Computed values

| compound | symmetry | case | theory | result |
|---|---|---|---|---|
| hexagonal Fe-Co-Pt compound FeCo₄Pt | P6/mmm | under +3% shear between [0001] and [112̄0] | HISS | near-Fermi-level density of states (DOS, window half-width ≈ 0.2 eV) 0.261 states/eV per atom; spin polarisation near the Fermi level -22.18 %; maximum spin magnetic moment on a single atom 3.367 μB |
| orthorhombic Ru-Ag compound Ru₇Ag | Fmm2 | - | PET-OMat-S (machine-learned potential) | lowest optical phonon frequency at Γ (imaginary shown as negative) 104.4 cm⁻¹ |
| orthorhombic Sn₃Hf₃C₄Ge₂ | Pmm2 | - | DFT-r2SCAN | cell volume per atom 19 A^3/atom |
| tetragonal Zn₂GeTe₄ | I4̄2m | - | DFT-r2SCAN | electron effective mass m* 0.47 m0 |